DFT results

DFT-r2SCAN predicts that CdF4Na2 (space group Fd-3m) has a formation energy of -2.69 eV per atom.